DFT results

Task: estimate the DFT-r2SCAN result for orthorhombic Cu11Sb3 (space group Amm2).
Answer: electronic DOS at the Fermi energy 0.21 per eV per atom

Q: What does r²SCAN+rVV10 give for C15H9NO2 (space group P-1)?
A: The C 2p PDOS per atom integrated over occupied states is 2.7, the band center ε_2p − E_VBM of occupied C states is -4.85 eV, the H 1s PDOS per atom integrated over occupied states is 0.7, the band center ε_1s − E_VBM of occupied H states is -5.63 eV, the O 2p PDOS per atom integrated over occupied states is 4.5 and the band center ε_2p − E_VBM of occupied O states is -3.93 eV.